{"compound": "Ge1 Ir1 V6", "space_group": "Pm-3", "system": "neutral Vac_Ir defect, pure-element reservoirs, 32-atom supercell", "method": "PET-OMAD-S (machine-learned potential)", "ΔEf [eV]": 4.87}
{"compound": "InAlP2", "space_group": "Pm", "system": "Pb substituting for In (site 3 of 3), 1 in 6", "method": "DFT-HSE06", "remark": "doubtful", "total magnetic moment per cell [μ_B]": 0.000, "max. atomic spin moment ms [μ_B]": 0.000}
{"compound": "(100)-oriented B2 La1 N1 Rh2 surface", "space_group": "I4/mmm", "system": "9.7-Å-thick slab", "method": "DFT-HSE06", "calculated electronic band gap [eV]": 0.00}
{"compound": "H6 Lu1 Na1 Ru1", "space_group": "F-43m", "system": "Sc_Lu defect, 1 of 4 replaced", "method": "PBEsol+DMFT", "maximum long-time d-shell magnetic moment in the paramagnetic phase [μ_B]": 0.044, "max. d-shell μ_inst [μ_B]": 1.284}
{"compound": "TiTaWAl", "space_group": "F-43m", "system": "Zr substituting for Ti, 1 in 8", "method": "BEEF-vdW", "N(E) within ~0.4 eV of EF [states/eV per atom]": 0.657}
{"compound": "Ba2 Ga4 Pd3 Sn1", "space_group": "C222", "system": "neutral V_Pd defect (5-fold site), pure-element reservoirs, 30-atom supercell", "method": "r2SCAN+SOC", "remark": "doubtful: it includes the strain energy of another functional's geometry", "ΔEf [eV]": 1.65}
{"compound": "Ir4Ni2Pd3", "space_group": "Immm", "method": "r2SCAN+rVV10", "calculated electronic band gap [eV]": 0.00}
{"compound": "Bi1 La2 Te1", "space_group": "R-3m", "system": "Br_Te defect, 1 of 7 replaced", "method": "DFT-r2SCAN", "energy of substitution [eV]": 0.53}
{"compound": "ordered Cs2Cd0.5Zn0.5Pb", "space_group": "C2/m", "system": "Ag_Cd defect, 1 of 4 replaced", "method": "DFT-HSE06", "calculated largest gap near EF [eV]": 0.274, "total magnetic moment per cell [μ_B]": 1, "max. atomic spin moment ms [μ_B]": 0.114}
{"compound": "(110)-oriented MnP-type VS surface", "system": "5.5-Å-thick slab", "method": "DFT-HSE06", "remark": "doubtful", "net spin moment [μB per atom]": 0.88}
{"compound": "Cd2 Hg1 Te6 Zn3", "space_group": "P31m", "method": "DFT-PBEsol", "electron effective mass m* [m₀]": 0.05}
{"compound": "ScRh4", "space_group": "I4/m", "method": "DFT-HSE06", "calculated electronic band gap [eV]": 0.00}
{"compound": "Ba3 O8 Ta2", "space_group": "R-3m", "system": "Ti_Ta defect, 1 of 4 replaced", "method": "DFT-PBEsol", "energy of substitution [eV]": 2.19}
{"compound": "(11-20)-oriented La1 Mg8 Sb6 surface", "space_group": "R-3", "system": "8.1-Å-thick slab", "method": "SCAN+rVV10", "remark": "doubtful: it includes the strain energy of another functional's geometry", "E_surf [J/m²]": 0.81}
{"compound": "ordered NbW2.5Mo2.5", "space_group": "C2/m", "system": "neutral V_W defect (next to 6 Mo and 2 W), pure-element reservoirs, 36-atom supercell", "method": "DFT-HSE06", "remark": "doubtful: it includes the strain energy of another functional's geometry", "ΔEf [eV]": 4.97}
{"compound": "Fe2Hf3Si4", "space_group": "C2/m", "system": "(010) surface, 5.8 Å film", "method": "HSEsol", "calculated electronic band gap [eV]": 0.00}